DFT results

[rev-vdW-DF2] Pb5S2Se3 (Immm) (remark: doubtful: it includes the strain energy of another functional's geometry): ΔEf = -0.62 eV atom⁻¹
[r²SCAN] SrRhGa (P4/nmm), +0.75% biaxial strain in the (001) plane: cell volume per atom = 24.1 A^3/atom
[PBEsol] TiNb5 (#65): lowest optical-branch frequency at the BZ center (negative for an imaginary mode) = 108.9 cm-1
[PBEsol] La5AuS8 (I-4): cell volume per atom = 22.6 A^3/atom
[PET-MAD-S 1.6 (machine-learned potential)] AgGa2AsTe2 (#119): cell volume per atom = 28.0 A^3/atom
[GLLB-SC] PbCdSe2 (R-3m), +2% uniaxial strain along [0001], other dimensions held: calculated minimum vertical band gap = 1.415 eV
[PET-MAD-S 1.6+D3(BJ) (machine-learned potential)] InGaSTe (#164), ε_biax = -0.5% in the (0001) plane: lowest optical-branch frequency at the BZ center (negative for an imaginary mode) = 20.96 cm-1
[r²SCAN] LaY3Sb2Se2 (Pm), -0.5% biaxial strain in the (100) plane: a = 7.448 Å, b-axis lattice constant = 4.288 Å, lattice constant c = 7.429 Å, calculated density = 5.987 g/cm³, average nearest-neighbor distance = 2.983 Å, shortest center-to-vertex distance in the Sb coordination polyhedron = 3.026 Å
[LDA] Cd3HgSSe3 (#38): Voigt–Reuss–Hill shear modulus = 13.93 GPa, Hill Young's modulus EH = 39.08 GPa, Voigt-Reuss-Hill Poisson ratio ν_VRH = 0.403, longitudinal sound velocity vl (polycrystalline) = 3.660 km/s, polycrystalline transverse sound velocity = 1.476 km/s, Debye temperature from elastic constants = 167.6 K
[r²SCAN] RbNaMgO2 (#15), at p = 20 GPa: lowest optical-branch frequency at the BZ center (negative for an imaginary mode) = 81.52 cm-1, mean high-frequency relative permittivity = 2.899, direction-averaged n(0) = 1.702
[r²SCAN] AgTaCl6 (#148), at p = 0.5 GPa: lowest optical-branch frequency at the BZ center (negative for an imaginary mode) = 49.85 cm-1
[r²SCAN] Hg3PI3 (#6): ΔEf = -0.35 eV atom⁻¹
[PBEsol] ScAg5 (P-62m): basal-plane ρλ = 14.44 10⁻¹⁶ Ω m², c-axis resistivity–mean free path product = 10.20 10⁻¹⁶ Ω m², Voigt-Reuss-Hill Poisson ratio ν_VRH = 0.355, longitudinal sound velocity vl (polycrystalline) = 4.101 km/s, polycrystalline transverse sound velocity = 1.947 km/s, Debye temperature from elastic constants = 252.3 K
[PBEsol] InAl2P2Sb (I-4m2): cell volume per atom = 24.7 A^3/atom
[PBEsol] MgZr3 (#139), ε_biax = -1.5% in the (001) plane (remark: doubtful: the average over energy may be far from the value at the Fermi level itself, and can even change the other way): density of states within about 0.2 eV of the Fermi energy = 0.761 states/eV per atom
[HISS] Mg2SnHg3Se3Te3 (Cm): calculated bandgap energy = 1.57 eV